At the r2SCAN level, Mg1 Pt1 Rh2 (space group Imma) shows an absorption of a small sphere in water (400 to 700 nm) of 15 μm²/μm³ and an absorption of a small sphere in water (700 to 1350 nm) of 2.4 μm²/μm³.

At the r2SCAN level, Hf2CoIn (space group C2/m) shows a states at the Fermi level per eV per atom of its element (Hf 5d) of 0.75, a states at the Fermi level per eV per atom of its element (Co 3d) of 0.80, a states at the Fermi level per eV per atom of its element (In 5s) of 0.053 and a states at the Fermi level per eV per atom of its element (In 5p) of 0.41.

According to r²SCAN+rVV10, Cd1 In1 Sb1 Te1 (space group R3m) has a shear modulus of 18.0 GPa, a Young's modulus of 47.5 GPa, a Poisson ratio of 0.32, a density of 5.70 g/cm³, a hydrostatic bulk modulus of 44.0 GPa and a universal anisotropy index of 0.78.

At the r2SCAN level, B6 Ta2 Ti1 (space group P6/mmm) shows a unscreened plasma energy of free electrons of 7.64 eV, a least unscreened plasma energy over polarisations of 7.54 eV, a lowest plasmon of 23.60 eV, a plasmonic quality −ε1/ε2 at 633 nm of 0.60, a sunlight absorbed by an opaque piece of 31 % and a daylight through a 10 nm film of 30 %.